DFT results

When MnNi2Cu [P4/mmm] is calculated with PBE, the lead of parallel spins with both orders on one structure is 103.0 meV per magnetic atom, the change of the lead of parallel spins for each 1% more volume is -1.76 meV per magnetic atom, the excess volume of parallel spins over the opposed order is -0.37 % and the size of the moments with parallel spins over that in the opposed order is 1.19. We ran r2SCAN+U on CsCoCl3 [P63/mmc] and found that its lead of parallel spins with both orders on one structure is -5.2 meV per magnetic atom, its change of the lead of parallel spins for each 1% more volume is 0.46 meV per magnetic atom, its size of the moments with parallel spins over that in the opposed order is 1.00, its excess volume of parallel spins over the opposed order is 0.30 %, its size of the change in the lead of parallel spins for 1% more volume is 0.46 meV per magnetic atom and its size of the change of volume that would bring the two orders level is 11.0 %. When cubic Mn3O12SnSr4 [Im-3m, no. 229] is calculated with r2SCAN+U, the lead of parallel spins with both orders on one structure is -37.7 meV per magnetic atom, the change of the lead of parallel spins for each 1% more volume is 3.21 meV per magnetic atom, the excess volume of parallel spins over the opposed order is 0.37 %, the size of the moments with parallel spins over that in the opposed order is 1.02, the size of the change in the lead of parallel spins for 1% more volume is 3.21 meV per magnetic atom and the size of the change of volume that would bring the two orders level is 11.7 %. We ran r2SCAN+rVV10 on rhombohedral CuLiNi2O6 [R3, no. 146] and found that its lead of parallel spins with both orders on one structure is 11.5 meV per magnetic atom, its change of the lead of parallel spins for each 1% more volume is 0.44 meV per magnetic atom, its excess volume of parallel spins over the opposed order is 0.04 % and its size of the moments with parallel spins over that in the opposed order is 1.10. We ran r2SCAN+U on rhombohedral CaMnO3 [R-3c, no. 167] and found that its lead of parallel spins with both orders on one structure is -35.6 meV per magnetic atom, its change of the lead of parallel spins for each 1% more volume is 3.48 meV per magnetic atom, its excess volume of parallel spins over the opposed order is 0.56 %, its size of the moments with parallel spins over that in the opposed order is 1.02, its size of the change in the lead of parallel spins for 1% more volume is 3.48 meV per magnetic atom and its size of the change of volume that would bring the two orders level is 9.4 %. When calcite-type VBO3 [R-3c] is calculated with r2SCAN+U, the lead of parallel spins with both orders on one structure is 7.2 meV per magnetic atom, the change of the lead of parallel spins for each 1% more volume is -0.11 meV per magnetic atom, the excess volume of parallel spins over the opposed order is -0.02 % and the size of the moments with parallel spins over that in the opposed order is 1.01. When VO [P63/mmc] is calculated with r2SCAN+U, the lead of parallel spins with both orders on one structure is -592.9 meV per magnetic atom, the change of the lead of parallel spins for each 1% more volume is 18.46 meV per magnetic atom and the size of the moments with parallel spins over that in the opposed order is 1.09. We ran r2SCAN+U on tetragonal CoLa2O4 [I4/mmm, no. 139] and found that its lead of parallel spins with both orders on one structure is -142.4 meV per magnetic atom, its change of the lead of parallel spins for each 1% more volume is 3.83 meV per magnetic atom, its size of the moments with parallel spins over that in the opposed order is 1.02, its excess volume of parallel spins over the opposed order is 0.41 %, its share of the antiparallel order's lead that 1% more volume takes away is 2.7 % and its lead of the antiparallel order, with both orders on one structure is 142 meV per magnetic atom.